Calculated properties

a C dangling bond (backed by three Si) with Al in place of the C near the interface of SiO2 on the polar faces of 4H-SiC, 0.9 Å into the 4H-SiC from interface 2, the C face, (000-1), of 4H-SiC against SiO2 by HISS (remark: one site in one model; includes a wider rearrangement of the stack; its depth differs with its charge; a hybrid's energy for a metal is a doubtful reference; not checked against measurements) → passivation reaction energy (negative if exothermic) exchanging atoms with fcc Al and graphite (Fermi level at mid-gap of 4H-SiC) 3.26 eV
amorphous InGaZnO4, 19 O atoms (those within 4 Å of the defect) at an O vacancy with one H 3.4 Å away (charge -1; as H on metal; the missing O was bonded to 3 In and 1 Ga; the metals nearest to the vacant site are Ga at 1.5 Å, Zn at 1.9 Å, Ga at 2.2 Å, Zn at 3.2 Å and Ga at 3.3 Å) by r²SCAN (remark: not checked against measurements; a learned potential made the glass; metals trap two of the electrons, and in HSE06 such forms are almost never as stable as charge +1; without the cell's charged background, about 0.2 eV higher per unit of positive charge) → average O 1s XPS binding-energy shift (initial-state approximation, referenced to the same atoms without the defect) -0.10 eV
Cu in Fm-3m, random substitution of copper by sulfur, 5.8 defects per 100 lattice sites, static lattice, directionally averaged by r²SCAN + Kubo-Greenwood on PBEsol geometries → electrical resistivity in the T → 0 limit 52.5 μΩ cm, residual resistivity per unit defect concentration 9.1 μΩ cm per % of sites
aqueous conversion of [Sn(C6H6O7)(H2O)] (distorted seesaw, singlet, ligand bound by 1 alcohol OH and 2 carboxyl O, protonated at carboxyl O and coordinated alcohol O) to [Sn(C6H6O7)(H2O)] (seesaw, singlet, ligand bound by 1 alcohol O and 2 carboxyl O, protonated at carboxyl O ×2), ligand, in any protonation state: citrate by PBE0-D3(BJ)/SMD//B3LYP-D4 with no outer waters (remark: not checked against measurements) → standard-state Gibbs free energy change (25 °C) -3.6 kJ/mol
clean ZrN(100) surface, ordered monolayer of the thiol C18H38S (R-SH → RS* + ½ H2, R = octadecyl), 4.77 molecules per square nanometre, with 1 in the computational cell by rev-vdW-DF2 (remark: this kind of calculation missed its lab check; such tilts were far too large) → chain tilt angle from the surface normal 28 deg
Al on a Hf site at the (110) twin boundary of monoclinic HfO2, q = -1, 1 solute atom per 1.15 nm² by HSE (remark: not checked against measurements; no finite-size charge correction) → energy change on moving the solute from a substitutional site in bulk HfO2 to the most stable segregation site -0.44 eV
Al vacancy near the interface of SiO2 on the polar faces of Al0.25Ga0.75N, interface 1, metal-polar (0001) surface of Al0.25Ga0.75N adjoining SiO2: site 3.1 Å within Al0.25Ga0.75N, bonded to 4 N by HSE (remark: one site in one model; includes a wider rearrangement of the stack; not converged with the cell's size; this method missed its lab check; includes rebonding) → ε_vert(-2→-3) − E_VBM(Al0.25Ga0.75N) 3.16 eV, E(q = -3, geometry of q = -2) − E(q = -3, relaxed geometry) 1.02 eV, ε_vert(-3→-2) − E_VBM(Al0.25Ga0.75N) 1.19 eV, E(q = -2, geometry of q = -3) − E(q = -2, relaxed geometry) 0.95 eV, total mass-weighted displacement, -2/-3 13.0 amu^½ Å
bare AlAs(110), reaction PH2C(CH3)3(g) → PHC(CH3)3* + H* (dissociative adsorption; PHC(CH3)3 goes to the Al atom and H to the As atom) at two bonded surface atoms (bare Al and bare As), cell area 1.36 nm² by transition-state theory on r²SCAN+rVV10 (remark: this method missed its lab check on barriers) → log10 k for the surface reaction of the adsorbed reactant (k in s⁻¹, 400 °C) 2.7, log10 k for the surface reaction of the adsorbed reactant (k in s⁻¹, 550 °C) 4.6, log10 k for the surface reaction of the adsorbed reactant (k in s⁻¹, 700 °C) 5.9
GaAs, Si_Ga–V_Ga center, charge -1, spin 1/2, about C1 symmetry, nucleus: Ga with 4 As at 2.45 to 2.48 Å, 2.45 Å from the atom with the most spin by r²SCAN on HSE06 geometries → integrated spin magnetization in the atom's Voronoi volume 0.013 electrons
otherwise adsorbate-free Si0.5Ge0.5(001)-2×1, reaction Cl* + H* → HCl(g) (recombinative desorption) at the two atoms of one dimer (Si-Cl and Si-H), 2.46 nm² supercell by r²SCAN+rVV10 (remark: not checked against measurements; one random arrangement of the alloy) → energy change of reaction, final state = separated products 2.86 eV
InHF2 + SiH4 → InH2F + SiH3F (gas-phase ligand exchange) by r²SCAN-D4//ωB97X-D3(BJ) (remark: not checked against measurements) → enthalpy barrier at 298 K with respect to the free reactants on the singlet potential energy surface -5.9 kJ/mol
gaseous RhCp(C2H4)2, name: (cyclopentadienyl)bis(ethylene)rhodium by G0W0@ωB97X-D3(BJ)//ωB97X-D3(BJ) (remark: not checked against measurements) → vertical ionization energy from occupied level 19 (counted from the HOMO, degenerate levels as one) 18.0 eV, vertical ionization energy from occupied level 20 (counted from the HOMO, degenerate levels as one) 18.8 eV, vertical ionization energy from occupied level 21 (counted from the HOMO, degenerate levels as one) 19.2 eV, vertical ionization energy from occupied level 22 (counted from the HOMO, degenerate levels as one) 22.6 eV, vertical ionization energy from occupied level 23 (counted from the HOMO, degenerate levels as one) 23.6 eV, vertical ionization energy from occupied level 24 (counted from the HOMO, degenerate levels as one) 27.0 eV
Si2CN4 in Aea2, Mo_i center by r²SCAN with HSE06 band edges (remark: a lower state may be missing) → ZPL position for electron capture by a center of charge +1 3.63 eV, Franck–Condon shift for electron capture at charge +1 1.21 eV, mean phonon energy ħω for electron capture at q = +1 66 meV, lower limit of the Huang-Rhys parameter for electron capture at q = +1 18.4, classical energy barrier to non-radiative electron capture by the defect in charge state +1 1.22 eV, full width at half maximum of the emission band at 300 K for electron capture at charge +1 0.72 eV
amorphous In-Ga-Zn oxide (In:Ga:Zn = 1:3:6), Zn atom (bonded to 3 O at 1.85 to 1.90 Å), defect-free, quenched sample 8 by HSE06 on r²SCAN geometries (remark: such values missed their lab check; a learned potential made the glass) → ⁶⁷Zn NQCC (C_Q) 59.7 MHz
α-Al2O3 in R-3c, Mg_Al–N_O center, charge -1, spin 1/2, about C1 symmetry, nucleus: Al with 1 N at 1.88 Å and 5 O at 1.88 to 1.97 Å, 1.88 Å from the atom with the most spin by PBEsol on HSE06 geometries (remark: the isotropic part lacks core polarization) → a_iso(²⁷Al) -24.2 MHz, ²⁷Al anisotropic hyperfine constant b (A∥ = a + 2b) 1.36 MHz
α-cristobalite SiO2(101) slab bearing 4.9 single silanols (≡Si-OH) per square nanometer of surface, band of the antisymmetric Al-O stretch of OH bonded to Al (mixed with the bend of OH bonded to Si; one mode per cell) at the reacting site before the step Al-O-H* + Hf(NMe2)4 → Al-O-Hf(NMe2)3* + HNMe2 (earlier: AlMe3 monomer binds at O-H and loses Me as CH4, then H2O replaces the grafted group's Me with OH, releasing CH4 (twice)), 1.6 nm² surface cell by rev-vdW-DF2 (remark: such values missed their lab check in r2SCAN+rVV10) → wave number (harmonic) 847 cm^-1
non-polar orthorhombic (Pbcn) HfO2 with Ca on 6.25% of the cation sites and Ta on 12.5% of the cation sites, stress-free, one quasi-random Hf26Ta4Ca2O64 cell by r²SCAN+rVV10 (remark: not checked against measurements) → relative energy (polar Pca2_1 phase = 0) 47.2 meV per formula unit
amorphous In-Ga-Zn-O (In:Ga:Zn = 3:2:1), hydroxyl's O at interstitial H (charge +1) by HSE06 ΔSCF on r²SCAN geometries (remark: a learned potential made the glass; without the cell's charged background, about 0.2 eV higher per unit of positive charge; some sites include a lasting rearrangement of the glass) → O 1s XPS binding energy shift from the oxygen average of the defect-free film, mean of the 4 sites coordinated to 2 In and 1 Zn 1.31 eV, O 1s XPS binding energy shift from the oxygen average of the defect-free film, mean of the 5 sites coordinated to 1 In and 1 Ga 1.57 eV
amorphous oxide of In and Ga in the atomic ratio 1:5, O atom (bonded to 2 In and 1 Ga; 3.21 Å from the defect) at an O vacancy holding one H (charge -1; as H on metal; the missing O was bonded to 1 In and 2 Ga; nearest metals In at 1.8 Å, Ga at 2.0 Å, Ga at 2.2 Å, Ga at 3.3 Å and Ga at 3.5 Å) by r²SCAN (remark: not checked against measurements; a learned potential made the glass; metals trap two of the electrons, and in HSE06 such forms are almost never as stable as charge +1; without the cell's charged background, about 0.2 eV higher per unit of positive charge; with the core hole its sign may differ) → initial-state O 1s core-level shift (CLS) from the mean O binding energy in the defect-free film -0.59 eV, O 1s binding energy shift without final-state effects, relative to the same atom in the absence of the defect -0.14 eV
monoclinic P21/c polymorph of HfO2 doped with yttrium (12.5% of metal sites, each cation plane normal to the polar phase's b axis filled before the adjacent one is started) and compensated by oxygen vacancies (3.12% of oxygen sites), fully relaxed Hf28Y4O62 supercell by HSE06 on r²SCAN+rVV10 geometries (remark: not checked against measurements) → relative energy (polar Pca2_1 phase = 0) -36.8 meV per formula unit
amorphous oxide of In and Ga in the atomic ratio 1:2, O atom (bonded to 3 Ga at 1.84 to 2.01 Å), defect-free, melt-quenched sample 4 by HSE06 on r²SCAN geometries (remark: such values missed their lab check; a learned potential made the glass) → ¹⁷O NMR quadrupolar coupling parameter C_Q 5.50 MHz
the gas-phase protolysis Ru(C2H5)Cp(CO)2 + CH3CH2OH → Ru(CH3CH2O)(C2H5)(CO)2 + CpH by transition-state theory with Eckart tunneling on ωB97M-V//ωB97X-D3(BJ) (remark: this method missed its lab check on rates) → log10 rate constant (cm3 molecule-1 s-1, 100 °C, high-P limit) -34.3, log10 rate constant (cm3 molecule-1 s-1, 200 °C, high-P limit) -30.2, log10 rate constant (cm3 molecule-1 s-1, 300 °C, high-P limit) -27.6, log10 rate constant (cm3 molecule-1 s-1, 400 °C, high-P limit) -25.7
HfZrO4 in P-1, P on O's site, an ordered alloy, on the 2i site with 1 Hf + 2 Zr + 1 O neighbours at a mean 2.20 Å by DD-RSH-CAM → minimum P–Hf interatomic distance in charge state -3 2.40 Å, P displacement from the ideal lattice site, charge state -3 1.30 Å
one Mg atom filling a single Si vacancy 1.6 Å beneath the Ni/Si-terminated (010) facet of NiSi, axis convention b < a < c by RPBE on rescaled rev-vdW-DF2 geometries (remark: the same calculation in rev-vdW-DF2 missed its lab check on pure metals) → Mg-for-Si substitution energy vs. solid magnesium and silicon 0.78 eV, E_segr from a like site at 5.0 Å depth to this site (negative if exothermic) 0.03 eV
clean silicon (001) surface with a 2×1 reconstruction, reaction AsH3(g) → AsH2* + H* (dissociative adsorption; AsH2 goes to the As atom and H to the Si atom) at the two atoms of one dimer (bare Si and bare As), 2.36 nm² supercell by r²SCAN+rVV10 (remark: not checked against measurements; the adsorbed state is at another site) → pre-reaction adsorption energy, negative when bound -1.03 eV
4H-SiC in P63mc, Ag_Si center, hexagonal Si position in the 4H lattice, charge q = -1, 2 unpaired e⁻ by GGA-PBEsol (remark: rough, as its electronic state depends on the k-points; the force constants are rough; sensitive to a small gap between the defect's levels) → Ag–C bond-stretching force constant (2 nearest C neighbours) 7.4 eV/Å², Ag–C bond-stretching force constant k (3rd–4th closest C atoms) 6.9 eV/Å²
reaction Ir(EtCp)(cod)* → Ir(cyclo[C(CHCH3)CHCHCHCH])(cod)* + H* on Ir(211) precovered with 7.7 NH per nm², 1.82 nm² cell, cod: 1,5-cyclooctadiene by rev-vdW-DF2 (remark: this method missed its lab check on clean surfaces' barriers; the clean surface was searched harder than the layer; it binds differently on the clean surface) → TS energy shift, covered minus clean surface, gas-referenced 4.04 eV
single F-for-O substitution in an amorphous oxide with cation composition In:Ga:Zn = 10:1:1, O site, original bond lengths 1.87 Å (Ga), 2.19 Å (In), 2.31 Å (In) by HSE06 (relaxed in HSE06) (remark: a learned potential made the glass; not checked against measurements; one site in one model) → Fermi level, counted upwards from the conduction band minimum, at which the ion takes two electrons and parts into a neutral O vacancy and a distant ion (charge +1) 1.16 eV
the aqueous conversion of [Sc(HSO4)(H2O)6]²⁺ (capped octahedral, singlet, ligand bound by 1 sulfuryl O, protonated at sulfuryl O) to [Sc(HSO4)(H2O)7]²⁺ (dodecahedral, singlet, ligand bound by 1 sulfuryl O, protonated at sulfuryl O), balanced by liquid water; ligand, in any protonation state: sulfate by ωB97M-V/SMD//B3LYP-D4 with no outer waters (remark: not checked against measurements) → standard-state Gibbs free energy change (25 °C) 3.5 kJ/mol
clean Ru(0001), C atom (bonded to 3 H and O; one of 3 alike) of intact adsorbed Si(nPr)(OMe)3, coverage = 0.63/nm2 by r²SCAN on r²SCAN+rVV10 geometries → Bader effective charge of carbon in the ground state 0.41 e, QTAIM charge of C in the presence of the core hole, including the hole's charge -0.65 e, increase in the adsorbate's Bader electron population with the core hole (an overestimate of the charge transfer) 0.43, spread of initial-state C 1s binding-energy shifts over like sites (maximum minus minimum) 0.11 eV
OSG (SiCOH) with one methyl group per three Si atoms (modeled as Si30C10O55H30), reaction Si-O + HBr → Si-Br + H-O of one molecule with one Si-O bond, scissile bond 1.63 Å, one site picked for low product energy, Si reaction center bound to 3 O and 1 C, departing O bound to 2 Si at 151° from the scissile bond by r²SCAN on r²SCAN+rVV10 geometries (remark: the same calculation in r2SCAN+rVV10 missed its lab check on reaction energies; the glass is a bond-switching model) → energy of the product minus that of the free molecule plus the empty glass -0.13 eV
clean GaN(10-10), C atom (bonded to O and Co, and to N of the surface) of intact adsorbed CoCp(CO)2, coverage = 1.01/nm2 by r²SCAN ΔSCF on r²SCAN+rVV10 geometries (remark: not checked against measurements; less sure, as electrons probably drifted into a level that the hole pulls down) → core-level C 1s binding-energy shift (relative to C bonded to O and Co in gaseous CoCp(CO)2) -0.90 eV, final-state (screening) part of the C 1s shift (relative to C bonded to O and Co in gaseous CoCp(CO)2) -2.00 eV